First-principles data

GW (G0W0 from PBE) run on cubic perovskite strontium stannate, under an applied pressure of 2.5 GPa finished: theoretical band-gap energy = 3.14 eV [measured: SrSnO3 (Pnma) at ambient pressure: band gap = 4.16 eV]
revTPSS run on ordered Pd2Ge0.5Si0.5 (space group #59), under an applied pressure of 6 GPa finished: theoretical band-gap energy = 0.00 eV